MoH2(cyclo[CCHCHCHCH])Cp adsorbed on Mo/Si-terminated tetragonal MoSi2(110) was studied in rev-vdW-DF2 (remark: an adsorbate's ring lies on the surface, and has nearly left its metal), where its r$_{max}$(C–C), adsorbate-internal bonds equals 1.45 Å and its longest Mo–H bond in the adsorbed species equals 1.86 Å.